Simulation summary

With DFT-r2SCAN, we obtain for the neutral Vac<sub>Ru</sub> defect in Mo<sub>3</sub>Ru<sub>2</sub>Ni (P-6m2) (54 atoms per supercell) a near-Fermi-level density of states (DOS, window half-width ≈ 0.4 eV) of 0.883 states/eV per atom.

Calculations on Sc<sub>3</sub>Zr<sub>3</sub>FeBi<sub>2</sub> (P-62m) with PET-OMat-S (machine-learned potential) yield a formation energy per atom of -0.4 eV per atom.